{"formula": "Ag₂MgSnTe₄ (silver magnesium tin telluride)", "sg": "No. 82", "xc": "DFT-HSE06", "calculated least direct gap [eV]": 1.09}
{"formula": "Hg2Nb2O7", "sg": "Fd-3m", "xc": "DFT-HSE06", "calculated least direct gap [eV]": 2.69}
{"formula": "half-Heusler TiPdSn", "xc": "DFT-HSE06", "calculated least direct gap [eV]": 1.68, "calculated band gap with spin-orbit coupling [eV]": 0.72, "density [g/cm³]": 7.81, "energy above competing phases [meV/atom]": -64}
{"formula": "Zn2TeO5", "sg": "C2/c", "xc": "DFT-HSE06", "calculated least direct gap [eV]": 3.27}
{"formula": "Pb₂SiSe₄", "sg": "No. 14", "xc": "DFT-HSE06", "calculated least direct gap [eV]": 2.21}
{"formula": "CuZn₂GaTe₄ (copper zinc gallium telluride)", "sg": "No. 121", "xc": "DFT-HSE06", "calculated least direct gap [eV]": 1.75}
{"formula": "KSb2Se4", "sg": "P-1", "xc": "DFT-HSE06", "calculated least direct gap [eV]": 2.01, "calculated band gap with spin-orbit coupling [eV]": 1.60}
{"formula": "Ge₂As₂Te₅", "sg": "No. 164", "xc": "DFT-HSE06", "calculated least direct gap [eV]": 0.37}
{"formula": "SrB₂S₄", "sg": "No. 14", "xc": "DFT-HSE06", "calculated least direct gap [eV]": 3.83, "density [g/cm³]": 2.96, "energy above competing phases [meV/atom]": -26}
{"formula": "BaCdSbF", "sg": "No. 129", "xc": "HSE06+D3", "calculated least direct gap [eV]": 0.87, "calculated band gap with spin-orbit coupling [eV]": 0.63, "density [g/cm³]": 6.59, "energy above competing phases [meV/atom]": -34}
{"formula": "CsK₂Sb₂Br₉", "sg": "No. 164", "xc": "DFT-HSE06", "calculated least direct gap [eV]": 2.29}
{"formula": "CdZnSn2As4", "sg": "I-4", "xc": "DFT-HSE06", "calculated least direct gap [eV]": 0.51}